* dried amorphous SiO2, with strained, exposed Si and 1.4 free OH per nm², surface Si atom (bonded to 3 O, and to N of the adsorbate; 1.4 Å below the adsorbate-free surface's top heavy atom) beside reacted Ta(NMe2)5 (split into C8H24N4Ta (on O) and C2H6N (on Si)), coverage 0.69 per nm²: r²SCAN+rVV10 (remark: one small patch, and a learned potential made the glass; the surface is metastable, as it has a lower form; other products may be lower) shortest Si–O bond length 1.62 Å, largest bonded Si–O distance 1.63 Å, silicon–nitrogen bond distance to the adsorbate 1.69 Å